When ordered PbTe0.5S0.5 (P4/mmm) is calculated with B3LYP (remark: doubtful: it includes the strain energy of another functional's geometry), the mixing energy relative to PbTe and PbS in the Fm-3m structure is 113.6 meV/atom.